First-principles data

Q: What does r2SCAN give for ZnAuLi6 [Pm-3]?
A: The magnetic moment is 0.00 Bohr magnetons per atom.

Task: estimate the vdW-DF3-opt2 result for Nb2CSe2 [P-3m1].
Answer: magnetic moment 0.00 Bohr magnetons per atom

Q: What does r2SCAN give for TaNb6Bi [Pm-3]?
A: The magnetic moment is 0.00 Bohr magnetons per atom.

Task: estimate the r2SCAN result for LiBO2 [R-3c].
Answer: magnetic moment 0.00 Bohr magnetons per atom

Q: What does rev-vdW-DF2 give for scheelite-type MoSrO4?
A: The magnetic moment is 0.00 Bohr magnetons per atom.

Task: estimate the r2SCAN result for beta-PbTeO3.
Answer: magnetic moment 0.00 Bohr magnetons per atom

Task: estimate the r²SCAN+rVV10 result for Os2ScSb [Fm-3m].
Answer: magnetic moment 0.00 Bohr magnetons per atom

Task: estimate the r²SCAN+rVV10 result for Zn3AsCl3 [P-3m1].
Answer: magnetic moment 0.00 Bohr magnetons per atom

Task: estimate the r2SCAN result for ordered BaIn1.5Ga0.5 [Cm].
Answer: magnetic moment 0.00 Bohr magnetons per atom

Q: What does rev-vdW-DF2 give for AgPH2Se2 [C2/m]?
A: The magnetic moment is 0.00 Bohr magnetons per atom.

Q: What does PBE give for CdPd2Ca2 [Immm]?
A: The magnetic moment is 0.00 Bohr magnetons per atom.

Task: estimate the r²SCAN+rVV10 result for PdRhNb6 [Pm-3].
Answer: magnetic moment 0.00 Bohr magnetons per atom